Formula; Space group; Functional; Result
Ba3Ti3O6(BO3)2; P31m; r2SCAN, for one domain at 0 K; magnitude of the longitudinal piezoelectric coefficient d_33 along c 47.3 pC/N
LaZnGaO4; I-4; r2SCAN, for one domain at 0 K; magnitude of the longitudinal piezoelectric coefficient d_33 along c 0.0 pC/N
KGeI3; Pnma; a symmetry test for piezoelectricity; "magnitude of the longitudinal piezoelectric coefficient d_33 along c 0.0 pC/N; maximum electromechanical coupling coefficient k_t² 0.0 %; highest longitudinal piezoelectric charge constant 0.0 pC/N; largest e_33 over all crystal orientations 0.00 C/m²; largest thin-film transverse piezoelectric coefficient e31,f 0.00 C/m²; highest longitudinal piezoelectric g constant 0 mV m/N"
Li2CO3; Cmc21; r2SCAN, for one domain at 0 K; magnitude of the longitudinal piezoelectric coefficient d_33 along c 0.8 pC/N
GaSb; -; r2SCAN+rVV10, for one domain at 0 K; magnitude of the longitudinal piezoelectric coefficient d_33 along c 0.0 pC/N
KGe3TaO9; P-6c2; r2SCAN, for one domain at 0 K; magnitude of the longitudinal piezoelectric coefficient d_33 along c 0.0 pC/N
Ba3Nd2Y2O9; R32; r2SCAN, for one domain at 0 K; magnitude of the longitudinal piezoelectric coefficient d_33 along c 0.0 pC/N
hexagonal BaI2; -; r2SCAN+rVV10, for one domain at 0 K; magnitude of the longitudinal piezoelectric coefficient d_33 along c 0.0 pC/N